Simulation summary

According to DFT (r2SCAN), the (0001) surface of Nb5Al2C3 (R-3m) has a surface energy σ of 2.5 J m-2.
At the DFT (r2SCAN) level, the (21-31) surface of Y3ScO6 (R-3) shows a surface energy σ of 1.4 J m-2.
According to DFT (r2SCAN), the (107) surface of Fe2Co3 (I4/mmm) has a surface energy σ of 2.8 J m-2.
According to DFT (r2SCAN), a Ge3Lu5(0001) slab (P6_3/mcm, #193) has a surface energy σ of 1.3 J m-2.
At the DFT (r2SCAN) level, a Lu4O9Sr3(01-12) slab (R32, #155) shows a surface energy σ of 1.1 J m-2.
At the DFT (r2SCAN) level, the (10-10) surface of Zr5GaSn3 (P63/mcm) shows a surface energy σ of 1.4 J m-2.
According to DFT (r2SCAN), a MnNi2(100) slab (I4_1/amd, #141) has a surface energy σ of 2.3 J m-2.
At the DFT (r2SCAN) level, the (100) surface of Sr2Nb2O7 (Fd-3m) shows a surface energy σ of 1.2 J m-2.
At the DFT (r2SCAN) level, a Mn2NbNi9(112) slab (P4/mmm, #123) shows a surface energy σ of 2.4 J m-2.
According to DFT (r2SCAN), the (0001) surface of NaBaHg6 (P-6m2) has a surface energy σ of 0.4 J m-2.
At the DFT (r2SCAN) level, a CaCd2(121) slab (Imma, #74) (remark: perhaps lowered by a distortion) shows a surface energy σ of 0.7 J m-2.
At the DFT (r2SCAN) level, a Ge2MnNi3(10-13) slab (P6_3/mmc, #194) shows a surface energy σ of 1.4 J m-2.
According to DFT (r2SCAN), an As3NSn2Zn2(201) slab (C2, #5) has a surface energy σ of 0.7 J m-2.
At the DFT (r2SCAN) level, a HgMgSe2(102) slab (I-42d, #122) shows a surface energy σ of 0.3 J m-2.
At the DFT (r2SCAN) level, a BaMg5Sn2(010) slab (Immm, #71) shows a surface energy σ of 0.6 J m-2.
According to DFT (r2SCAN), an As3Cd2Ge2N(10-1) slab (C2, #5) has a surface energy σ of 0.6 J m-2.
At the DFT (r2SCAN) level, the (100) surface of La3AlGe (Pmc21) shows a surface energy σ of 1.0 J m-2.
At the DFT (r2SCAN) level, a Ni3Si5Y2(010) slab (Ibam, #72) (spin polarization neglected) shows a surface energy σ of 1.5 J m-2.
At the DFT (r2SCAN) level, the (112) surface of Ti4GeSi7 (I212121) shows a surface energy σ of 1.8 J m-2.
According to DFT (r2SCAN), the (100) surface of LiPd4Zn8 (I4/mmm) (remark: perhaps lowered by a distortion) has a surface energy σ of 1.1 J m-2.
At the DFT (r2SCAN) level, a N2Ti3(01-15) slab (R-3c, #167) shows a surface energy σ of 2.6 J m-2.
According to DFT (r2SCAN), the (01-11) surface of Cu2Al3 (P-3m1) has a surface energy σ of 1.2 J m-2.
At the DFT (r2SCAN) level, the (210) surface of Bi2Ti2O7 (Fd-3m) (remark: perhaps lowered by a distortion) shows a surface energy σ of 0.8 J m-2.
According to DFT (r2SCAN), a Fe4Ge2Lu(010) slab (Pnnm, #58) has a surface energy σ of 1.9 J m-2.
At the DFT (r2SCAN) level, a Ga3Lu5(10-11) slab (P6_3/mcm, #193) shows a surface energy σ of 1.3 J m-2.
At the DFT (r2SCAN) level, the (10-10) surface of Mg3Ga2Se6 (R3) shows a surface energy σ of 0.5 J m-2.
According to DFT (r2SCAN), a GaGe3Ti2(113) slab (Amm2, #38) has a surface energy σ of 1.3 J m-2.
According to DFT (r2SCAN), a Ca2O3Sr(001) slab (Immm, #71) has a surface energy σ of 0.7 J m-2.
At the DFT (r2SCAN) level, a C4Nb3Ti(201) slab (Cmmm, #65) shows a surface energy σ of 1.6 J m-2.
According to DFT (r2SCAN), a D03 Fe3Ga(100) slab has a surface energy σ of 2.1 J m-2.
At the DFT (r2SCAN) level, the (103) surface of SrAu2Al2 (I4/mmm) shows a surface energy σ of 0.9 J m-2.
According to DFT (r2SCAN), an AlLi2Pt(111) slab (F-43m, #216) has a surface energy σ of 0.9 J m-2.